Calculated properties

a mean-field microkinetic model on optB88-vdW//rev-vdW-DF2 (worse than guessing on published processes) gives thermal ALD of CuAl2 on Al-terminated θ-CuAl2(001) from Cu(hfac)(cod), then Al(CH3)3, then H2 (doses: 10 Pa for 2 s then 100 Pa for 10 s then 100 Pa for 10 s, with 5 s purges, cod: 1,5-cyclooctadiene, hfac: hexafluoroacetylacetonate) (remark: this model missed its lab check; the precursor already loosens a ligand as it lands; the model has no sink for the precursor's carbon, so any that stays limits growth; saturation is unsure, as dense layers rebuild the surface; no growth of CuAl2, with solid C favoured; that may be false, as this functional puts deposition too far uphill) a net Al growth per cycle (200 °C) of 0.00 atoms/nm², a net Cu growth per cycle (200 °C) of 0.00 atoms/nm², a net Al growth per cycle (300 °C) of 0.0066 atoms/nm² and a net Cu growth per cycle (300 °C) of 0.00 atoms/nm².